Simulation summary

## polar Pca2₁ phase of ZrO₂ with 6.25 cat.% Y and 3.12 cat.% Mo, cell and ions relaxed to zero stress, single Zr₂₉Y₂MoO₆₄ SQS cell, single-domain state, 1 along the long axis, 3 along P measured from the fluorite phase
r2SCAN+rVV10 results
remark: not checked against measurements
elastic stiffness C44: 84 GPa
elastic stiffness C55: 82 GPa
elastic stiffness C66: 118 GPa

## short-circuited TiN(111)/Hf₀.₅Zr₀.₅O₂(001)/TiN(111) capacitor with a polar Pca2_1 film and Ti-terminated electrodes, 8 cation planes thick, ordered alloy, rock-salt TiN strained to fit the film, abrupt single-domain model, polarization counted from cubic fluorite, with Nb in place of the metal of the electrode's first plane at its top interface, at the bottom electrode
RPBE on r2SCAN+rVV10 geometries results
remark: the same calculation in r2SCAN+rVV10 missed its lab check; includes any change in the interface's bonding
Δφ_Bn on switching P from pointing toward the electrode to pointing away from it: 0.55 eV

## wurtzite gallium nitride (P6₃mc, No. 186), Zn-Sn pair (Zn_Ga–Sn_Ga), in the q = 0 charge state
r²SCAN results
remark: such values missed their lab check
initial-state ΔBE(N 1s) vs. defect-free crystal (single atom at r = 1.2 Å from defect center): 0.00 eV
initial-state ΔBE(N 1s) vs. defect-free crystal (single atom at r = 2.2 Å from defect center): 0.41 eV
initial-state E_B(defective) − E_B(pristine) for N 1s, averaged over 2 atoms 2.5 Å from the defect center: -0.47 eV
initial-state E_B(defective) − E_B(pristine) for N 1s, averaged over 2 atoms 3.2 Å from the defect center: 0.44 eV
initial-state ΔBE(N 1s) vs. defect-free crystal (single atom at r = 3.4 Å from defect center): -0.53 eV
initial-state ΔBE(N 1s) vs. defect-free crystal (single atom at r = 4.6 Å from defect center): 0.22 eV

## cobalt (Co) (Fm3̄m, No. 225), Mn_Co–F_Co pair (with F off-center), 3.76 Å pair in a 108-site cell, parent sites 4.30 Å apart, 2 host atoms common to both first shells, F–Co coordination number 4
RPBE on rescaled r2SCAN geometries results
remark: the same calculation in r2SCAN missed its lab check on indium's pairs in Cu and Ag; may include binding to the vacancy beside F
E_b (positive if bound): 0.022 eV

## clean AlN(101̄0) surface, surface N atom (bonded to 3 Al, and to Si of the adsorbate; 0.1 Å above the adsorbate-free surface's top heavy atom; one of 2 alike) beside reacted trisilylamine (split into H7NSi3 (on N) and 2 × H (on Al)), at a coverage of 1.08/nm²
PBEsol ΔSCF on r2SCAN+rVV10 geometries results
remark: its lab check passed, but had no case like this; other products may be lower
N 1s binding energy (referenced to the vacuum level of the adsorbate-free surface, calibrated to one measured line): 402.33 eV
N 1s core-level shift with respect to the substrate line: 0.98 eV

## a single Ti adatom on Ir(111) under 1.5% of biaxial compression
r2SCAN+rVV10 results
shortest interatomic distance to Ir at the top of the lowest hopping barrier: 2.29 Å
elevation above the unadsorbed surface's outermost atom at the activated state of the easiest hop: 1.87 Å
Bader charge in the transition state (TS) of the easiest hop: 1.33 e
size of the adatom's Hirshfeld spin moment at the activated state of the easiest hop: 0.00 μB

## SiHCl₂OH + H₂O → SiCl₂(OH)₂ + H₂ TS (protolysis, gas phase), on the singlet potential energy surface
ωB97X-D3(BJ) results
breaking Si–H bond length: 1.67 Å
Mayer bond order of the breaking Si–H bond: 0.59
breaking H–O bond length: 1.14 Å
Mayer bond order of the breaking H–O bond: 0.49
bond-forming Si···O distance: 1.81 Å
MBO(Si···O) for the bond being formed: 0.79

## Mo(CO)₆ on NH/Mo(321) at a precoverage of 10.8 NH/nm², 1.67 nm² surface supercell
optB88-vdW//rev-vdW-DF2 results
remark: the same calculation in rev-vdW-DF2 missed its lab check on clean surfaces
adsorbate binding energy (negative = attractive): -0.61 eV

## (0001)-oriented hexagonal La₂O₃ with a hydroxylated surface (OH coverage: 10.0 nm⁻²), band of the bend of OH bonded to Hf and La (mixed with the bend of OH bonded to three La; one mode per cell) at the reacting site after the step O-HfCl3* + H2O → O-HfCl2(OH)* + HCl (earlier: HfCl4 binds at O-H and loses Cl as HCl), 1.2 nm² supercell
r2SCAN+rVV10 results
remark: not checked against measurements; one of several forms of this termination; the product may have lower forms; less sure, as it couples to atoms that were held
IR intensity per cell with the field normal to the surface: 0.1 km/mol

## α-cristobalite SiO₂(101) with 4.9 Q³ silanols/nm², Sb atom (in BrHOSb; bonded to O and Br, and to O of the surface) of the adsorbed product of the step O-SbBr2* + H2O → O-SbBr(OH)* + HBr (earlier: SbBr3 binds at O-H and loses Br as HBr), at a coverage of 0.61/nm²
r2SCAN on r2SCAN+rVV10 geometries results
remark: the product may have lower forms; less sure, as electrons probably drifted into a level that the hole pulls down
Bader charge of Sb with the core hole (hole charge included): 2.13 e
screening electrons gained by the adsorbate with the core hole (Bader count, which overstates charge transfer): 0.24

## zinc-blende silicon carbide, Cr replacing C, charge state +2, 2 unpaired electrons, off-site Cr resembling a vacancy-interstitial pair, free-carrier scattering neglected, defect concentration 1 × 10²⁰ cm⁻³
r2SCAN + T-matrix and Boltzmann transport results
remark: this method missed its lab check on dopants that give free carriers; the defect's scattering is probably a little low; leaves out scattering by the defect's spin or reorientation; rough, as a distortion around the defect is nearly unstable; the force constants are rough
mean phonon-defect scattering rate τ⁻¹ at 2 THz from the force-constant perturbation V_K alone: 1.9 ns⁻¹
mean phonon-defect scattering rate τ⁻¹ at 3 THz from the force-constant perturbation V_K alone: 26 ns⁻¹
mean phonon-defect scattering rate τ⁻¹ at 4 THz from the force-constant perturbation V_K alone: 310 ns⁻¹
mean phonon-defect scattering rate τ⁻¹ at 6 THz from the force-constant perturbation V_K alone: 160 ns⁻¹
mean phonon-defect scattering rate τ⁻¹ at 8 THz from the force-constant perturbation V_K alone: 220 ns⁻¹
mean phonon-defect scattering rate τ⁻¹ at 12 THz from the force-constant perturbation V_K alone: 180 ns⁻¹

## amorphous Ga-Zn oxide (Ga:Zn = 1:1), O atom (bonded to 1 Ga and 3 Zn; 3.17 Å from the defect) at interstitial H (charge -1; as a hydroxyl; nearest metals Zn at 2.2 Å, Zn at 2.3 Å, Zn at 2.4 Å, Zn at 2.5 Å and Zn at 2.8 Å)
LAK on r2SCAN geometries results
remark: such values missed their lab check; a learned potential made the glass; metals trap two of the electrons; includes a lasting rearrangement of the glass
C_Q(¹⁷O): -4.43 MHz

## amorphous In-Ga-Zn oxide (In:Ga:Zn = 1:3:6), O atom (neighbours Zn at 1.92 Å (which has 4 O), Ga at 1.94 Å (5 O), Zn at 1.96 Å (4 O), Zn at 2.09 Å (4 O)), defect-free, quenched sample 7
HSE06 ΔSCF on r2SCAN geometries results
remark: not checked against measurements; a learned potential made the glass
ΔBE(O 1s) relative to the O mean in the defect-free film: -0.56 eV

## pre-reactive complex for the protonolysis reaction TaH₃F₂ + H₂ → TaH₄F + HF in the gas phase, multiplicity: singlet
r2SCAN-D4//ωB97X-D3(BJ) results
remark: not checked against measurements
enthalpy change from the free reactants at 298 K: -5.2 kJ mol⁻¹

## CO on the SrO-terminated, hydroxylated tetragonal SrTiO₃(001) surface (3.3 nm⁻² OH bridging two Sr atoms, 3.3 nm⁻² lattice OH), coverage 0.83 × 10¹⁴ cm⁻², molecular state
HSE06-D3//r2SCAN+rVV10 results
remark: not checked against measurements; the real surface's reconstruction is left out; the surface is metastable, as it has a lower form; a bond of the surface opens
electronic adsorption energy ΔE_ads, exothermic negative: -0.28 eV

## SiH₃CH₃/NiSi(111) adsorption system (Ni/Si-terminated, 5.2 CH₃/nm² preadsorbed), 1.16 nm² surface supercell
rev-vdW-DF2 results
C-H bond length of the adsorbed species: 1.10 Å
C-Si bond length of the adsorbed species: 1.88 Å
longest Si-H bond length in the adsorbate: 1.50 Å